First-principles data

Mg2VN3 (space group Cc, monoclinic) by r2SCAN, for one domain at 0 K → unsigned longitudinal piezoelectric modulus d in the c direction 19.3 pC/N
CrAsS (space group Pmn21, orthorhombic) by r2SCAN+rVV10, averaged at 300 K → direction-averaged hole mass 0.49 m_0
Ba2TiNbO5S (space group P4mm, tetragonal), wavelength: 633, thickness: 10 by DFT (r2SCAN) → volume-normalized absorption cross-section of a small spherical particle in water, averaged over λ = 400–700 nm 2.4 μm² per μm³, volume-normalized absorption cross-section of a small spherical particle in water, averaged over λ = 700–1350 nm 15.1 μm² per μm³, avg. imaginary dielectric constant from band-to-band transitions (800–2500 nm) 5.9
Ac4BiSb3O4 (space group Pmm2, orthorhombic) by r2SCAN+rVV10 → enthalpy of formation -2.4 eV atom⁻¹